Simulation summary

Q: What does r²SCAN+U with HSE06's shift give for amorphous Si54La28P18 oxide (remark: a learned potential made the glass)?
A: The computed Tauc band gap is 6.607 eV and the refractive index at a wavelength of 633 nm is 1.643.

Task: estimate the DFT-r2SCAN result for BaCaMg2Ni (P4/mmm, No. 123).
Answer: zz component of the Ba electric-field-gradient tensor in its principal axis system -2.46 ×10²¹ V/m², EFG asymmetry parameter η at the Ba site 0.00, magnitude of the Ba quadrupole coupling constant 14.0 MHz and maximum barium nuclear quadrupole resonance (NQR) frequency 7.02 MHz